Formula	Theory	Remark	Electron barrier from SrGeO3 into K0.5Na0.5TaO3 [eV]
SrGeO3/K0.5Na0.5TaO3 on SrTiO3(001)	a dielectric-dependent hybrid with spin–orbit coupling	this method failed a lab check: barrier for electrons	1.441